Computed values

crystal  system  theory  remark  initial-state adsorption energy E_ad (negative for binding) [eV]  ΣE(isolated products) − ΣE(isolated reactants) [eV]  energy of reaction from infinitely separated reactants to surface-bound products prior to desorption [eV]  E_des of the gaseous product [eV]
low-quartz SiO2 (0001) surface capped with F at 9.7 atoms per nm²  etch step (*O)SiF3 + H(g) → *O• + SiHF3(g) (H• breaking the last Si-O back bond, from the Si side; once the site has reacted with 1 HF), 1.44 nm² supercell  RPBE//r2SCAN+rVV10  not checked against measurements  0.03  0.99  1.17  -0.18